DFT results

compound, space group, system, functional, remark, result
amorphous Al2O3 with 7.2 F per nm², -, "O atom (bonded to H and C, and to Al of the surface) of intact adsorbed MeOH, coverage 0.90 per nm²", r2SCAN on r2SCAN+rVV10 geometries, "one small patch, and a learned potential made the glass; the surface is metastable, as it has a lower form", Bader atomic charge q(O) in the electronic ground state -1.26 e; atoms-in-molecules (AIM) charge on O with the core vacancy present and its charge counted -0.91 e; adsorbate's uptake of Bader electrons in response to core ionisation (overstates the charge transfer) 0.10
NO/Ru(10-11), -, -, r2SCAN+rVV10//rev-vdW-DF2, the same calculation in rev-vdW-DF2 missed its lab check on binding energies, adsorption free energy in the harmonic approximation at 200 °C and 10 Pa -1.91 eV; adsorption free energy in the harmonic approximation at 300 °C and 10 Pa -1.65 eV; adsorption free energy in the harmonic approximation at 400 °C and 10 Pa -1.39 eV
SiO2(101) surface (α-cristobalite) bearing 4.9 OH/nm² as single silanols, -, "reaction O-MoCl4* + BH3 → O-MoHCl3* + BH2Cl (ligand swap with a co-reactant; following O-H* + MoCl5 → O-MoCl4* + HCl; the grafted Mo is bonded to one O of the surface), lateral cell area of 1.63 nm²", transition-state theory on RPBE//r2SCAN+rVV10, not checked against measurements; the products lie above the transition state, "base-10 logarithm of the per-site rate (s⁻¹, per free site) of barrier crossing from the gas at 1 Torr and 200 °C -1.0; base-10 logarithm of the per-site rate (s⁻¹, per free site) of barrier crossing from the gas at 1 Torr and 300 °C -0.3; base-10 logarithm of the per-site rate (s⁻¹, per free site) of barrier crossing from the gas at 1 Torr and 400 °C 0.1; log10[k(100 °C)/s⁻¹], starting from the adsorbed state 4.1; log10[k(200 °C)/s⁻¹], starting from the adsorbed state 6.2; log10[k(300 °C)/s⁻¹], starting from the adsorbed state 7.5"
gas-phase ion-pair formation e⁻ + Rh(C5Me5)(C2H4) → Rh(C2H4)⁺ + C5Me5⁻ + e⁻, -, -, PBE0-D3(BJ)//ωB97X-D3(BJ), not checked against measurements, 0 K thermochemical threshold energy 9.03 eV
clean Cu2O(111) surface, -, "ordered monolayer of the thiol C6HF5S (R-SH → RS* + H*, R = pentafluorophenyl, H* on a surface anion), 2-molecule cell, 2.15 molecules/nm²", rev-vdW-DF2, this kind of calculation missed its lab check; a non-stoichiometric surface may be more stable; includes a rearrangement of the surface, "SAM thickness (uncoated surface's top atom to molecules' top atom, H atoms excluded) 4.6 Å"
Mo(110) with 0.9 Br per nm² on its terrace, -, "etch step *MoBr2 + *Br → MoBr3(g) (the Mo is an adatom, and takes Br from the terrace), 1.12 nm² cell", r2SCAN+rVV10, other bonds change too; the saddle may be that of another motion, Bader charge on the reacting Br atom in the transition state -0.58 e
NaAuSn, #62, "r2SCAN-relaxed structure, b < a < c", PBEsol, -, average Fermi velocity 7.88 ×10⁵ m/s
"the first transition state in the aqueous cleavage of the In-O bond of In(OH)2(H2O)-OGa(OH)2(H2O) (a cluster model of an oxide of In, Ga, Zn or Sn, such as IGZO or ITO) by H2O2 (keeping its O-O bond)", -, "3 further explicit waters, etchant at 1 mol/L, a path on which the metal first binds the new group; at this point: In-O forms", ωB97M-V/SMD//B3LYP-D4, -, In-O Wiberg bond order (bond to the leaving group) 0.35; IAO partial charge of the central In 1.60 e; IAO atomic charge on the departing O atom -0.85 e; Wiberg bond index (WBI) for the incipient In–O bond 0.06
reaction Rh(EtCp)(CO)2(g) + 5/4 O2(g) → Rh(s) + cyclo[C(CHCH3)CHCHCHCH](g) + 2 CO2(g) + 1/2 H2O(g), -, -, CCSD(T) with measured sublimation enthalpies, -, reaction enthalpy at 298 K -5.23 eV
Mo on W's site beside O on Se's site in free-standing monolayer 2H-WSe2, -, -, HSE06, "such sites, shapes and spins missed their lab check", "shortest Mo–O interatomic distance at charge -1 2.07 Å; Bader (QTAIM) charge of the Mo atom, q = -1 1.19 e; shortest O–W interatomic distance at charge -1 2.03 Å; Bader (QTAIM) charge of the O atom, q = -1 -1.14 e"
hydroxylated anatase TiO2 (001) facet with 4.7 singly coordinated OH groups per nm², -, "Ti atom (in C9H21O3Ti; bonded to 3 O, and to 2 O of the surface) of the adsorbed product of the step O-H* + Ti(OiPr)4 → O-Ti(OiPr)3* + iPrOH, surface coverage 0.78 nm⁻²", r2SCAN ΔSCF on r2SCAN+rVV10 geometries, "its lab check passed, but had no case like this; the real surface's full reconstruction is left out; its calibration, in a metal, may not carry over; the product may have lower forms; less sure for a transition metal in a compound", "Ti 2p3/2 core ionization energy (relative to the vacuum level of the surface with no adsorbate, calibrated using one experimental peak) 462.52 eV"
PtSi deposition on the Si-terminated (011) face of PtSi (indexed with b < a < c) by thermal ALD with successive exposures to Pt(CH3)2(CO)2 and SiH3N(CH3)2, -, "doses: 10 Pa for 2 s then 100 Pa for 10 s, with 5 s purges", a mean-field microkinetic model on rev-vdW-DF2 (worse than guessing on published processes), "this model missed its lab check; growth from the precursor alone may be false; the model has no sink for the precursor's carbon, so any that stays limits growth; saturation is unsure, as dense layers rebuild the surface; no growth of PtSi, with solid C favoured; that may be false, as this functional puts deposition too far uphill; not yet steady", net Pt GPC at 200 °C 0.011 atoms/nm²; net Si GPC at 200 °C 0.011 atoms/nm²
CH/Pt(111), -, lateral cell area: 1.29 nm², rev-vdW-DF2, the surface itself rearranges, "E_f per adsorbate at 9.3 nm⁻² (average, referenced to CH4(g) and H2(g)) 1.21 eV; E_f per adsorbate at 11.7 nm⁻² (average, referenced to CH4(g) and H2(g)) 1.36 eV; E_f per adsorbate at 12.4 nm⁻² (average, referenced to CH4(g) and H2(g)) 1.41 eV"
(100) surface of HfF4, -, "reaction Hf* + 4 F* + 2 CH3OH(g) → Hf vacancy + HfF2(OCH3)2(g) + 2 HF(g) at a top Hf atom (originally bonded to 6 F), A = 1.52 nm² per surface cell", ωB97M-V//r2SCAN+rVV10, r2SCAN+rVV10 missed its lab check on which materials etch, overall reaction energy per atom removed 4.44 eV
gas-phase reaction In(iPr)Cl2 → InHCl2 + propene, -, -, transition-state theory on ωB97M(2)//PBE0-D3(BJ), not checked against measurements, log10 of the high-pressure-limit rate constant in s⁻¹ at 200 °C -10.2; log10 of the high-pressure-limit rate constant in s⁻¹ at 300 °C -6.1; log10 of the high-pressure-limit rate constant in s⁻¹ at 400 °C -3.2
reaction BH2F(g) + e⁻ → BHF(g) + H⁻(g), -, -, CCSD(T)//ωB97X-D3(BJ), not checked against measurements, 0 K thermochemical threshold energy 3.73 eV
4H-SiC, -, "vacancy–Cl complex (V_C–Cl_C), 4H polytype, charge +2, spin 1/2, on the quasi-cubic site of C and the quasi-cubic site of C, about C1 symmetry, nucleus: Si with 4 C at 1.88 to 1.89 Å, 6.25 Å from the atom with the most spin", HSE06, the isotropic part lacks core polarization, smallest-magnitude principal value of the ²⁹Si hyperfine tensor -13.4 MHz; intermediate-magnitude principal value of the ²⁹Si hyperfine tensor -13.5 MHz; ²⁹Si HF tensor principal value Aii (largest in magnitude) -20.6 MHz
bare TiSi2 (C54) (001), -, "reaction aniline → C6H6N* + H* (by C-H scission), cell footprint 1.57 nm², gas pressure set to 10 Pa", transition-state theory on optB88-vdW//r2SCAN+rVV10, r2SCAN+rVV10 missed its lab check on sticking probabilities; assumes that the H is carried off; includes a rearrangement of the surface; the slab has a lower form; with estimated vibrations, "log10 of the net turnover frequency in s⁻¹ at 150 °C, neglecting competing reactions -2.2; log10 of the net turnover frequency in s⁻¹ at 250 °C, neglecting competing reactions 0.6; log10 of the net turnover frequency in s⁻¹ at 350 °C, neglecting competing reactions 1.9; log10 of the net turnover frequency in s⁻¹ at 450 °C, neglecting competing reactions 1.7"
manganese–gold neutral-atom pair in isolation, -, "CM-frame energies, classical scattering off the repulsive wall of the lowest electronic state found", scalar-relativistic PBE0, not checked against measurements, momentum transfer cross-section σmt at a collision energy of 100 eV 4.42 Å²; momentum transfer cross-section σmt at a collision energy of 300 eV 2.78 Å²; momentum transfer cross-section σmt at a collision energy of 1000 eV 1.59 Å²; momentum transfer cross-section σmt at a collision energy of 3000 eV 0.881 Å²
gas-phase dissociative ionization e⁻ + Hdmae → CH2NMe2⁺ + CH2OH + 2 e⁻, -, parent molecule: 2-dimethylaminoethanol, B2GP-PLYP-D3(BJ)//ωB97X-D3(BJ), this method's mean absolute error is over its lab check's limit, 0 K thermochemical threshold energy 8.73 eV
gaseous H2O⁺, -, "doublet, cation of: water", ωB97X-D3(BJ), -, O–H distance (center to ligand) 1.005 Å; bond angle ∠(H–O–H) 110 deg
low-density amorphous InGaZnO4 (5.53 g/cm³), -, "In atom (bonded to 6 O; 3.30 Å from the defect) at interstitial H (charge +1; as a hydroxyl; nearest metals In at 2.6 Å, In at 2.6 Å, Zn at 2.8 Å, Ga at 3.0 Å and Ga at 3.0 Å)", r2SCAN, "not checked against measurements; a learned potential made the glass; without the cell's charged background, about 0.2 eV higher per unit of positive charge; with the core hole its sign may differ", initial-state In 1s core-level binding energy shift relative to the In average in the defect-free film 0.49 eV; initial-state In 1s core-level binding energy shift relative to the same atom in the defect-free structure 0.12 eV
gas-phase dissociation PGMEA → CH3OCH2CH(O)CH3 + CH3CO, -, parent molecule: 1-methoxy-2-propyl acetate, r2SCAN-D4//ωB97X-D3(BJ), not checked against measurements, dissociation energy at 0 K 4.03 eV
the gas-phase reaction Hf(MeCp)(OiPr)3 → Hf(MeCp)(OH)(OiPr)2 + propene, -, -, transition-state theory on r2SCAN-D4//PBE0-D3(BJ), not checked against measurements, log10 of the high-pressure-limit rate constant in s⁻¹ at 200 °C -13.0; log10 of the high-pressure-limit rate constant in s⁻¹ at 300 °C -8.3; log10 of the high-pressure-limit rate constant in s⁻¹ at 400 °C -5.0